DFT results

Within LDA+SOC, rhombohedral Ti3Mo3SnGe [R3] is found to have a density of states within about 0.2 eV of the Fermi level of 1.105 states/eV per atom.

monoclinic AgAuTe2 [C2/m] was studied in HISS (remark: doubtful: it relaxed to a cell whose proportions differ from the given one's by over 8%), where its calculated band gap equals 0.00 eV.

V2GaC MAX phase was studied in r²SCAN (remark: without LO-TO splitting), where its highest zone-center phonon equals 700 cm⁻¹.

hexagonal SrHgSn [P63mc] (+2% uniaxial deformation along [0001], cell otherwise fixed) was studied in GGA-PBEsol (remark: without LO-TO splitting), where its highest zone-center phonon equals 134 cm⁻¹.

Within GGA-PBEsol, trigonal LaYO3 [P3m1] ((0001) in-plane biaxial strain of -1.5%) is found to have a volume of 14.4 Å³ per atom.

orthorhombic B4PAsSb2 [Pmm2] (at p = 4 GPa) was studied in HSE, where its lowest optical phonon at the zone centre (negative if imaginary) equals 115.7 cm⁻¹.

SnGe5C2 [Cmm2] (at 6 GPa) was studied in HSE12s (remark: doubtful: the cell's symmetry or starting geometry may have kept it from a lower structure), where its volume equals 16.8 Å³ per atom.

Within r²SCAN, orthorhombic AgInSn [Ima2] is found to have a density of states within about 0.2 eV of the Fermi level of 0.389 states/eV per atom, a Drude plasma energy (mean over directions) of 6.944 eV and a resistivity times mean free path, ρλ (mean over directions) of 11.32 10⁻¹⁶ Ω m².

Within rVV10, monoclinic ordered SnS1.5Se0.5 [C2/m] is found to have a formation energy of -0.43 eV per atom.

Within HSE, Mg2Zn2STeSe2 [Pmm2] (remark: doubtful: it includes the strain energy of another functional's geometry) is found to have an energy of mixing from Mg2Zn2STe3 and Mg2Zn2SSe3 in the Pmm2 structure of 9.831 meV/atom.

rhombohedral ordered Mg0.5Hg0.5S [R-3m] was studied in DD-RSH-CAM, where its calculated band gap equals 2.93 eV.

Within r²SCAN, FrCs3I4 [Cmmm] (remark: doubtful) is found to have a hole mass (harmonic mean over directions) of 1.333 m_e.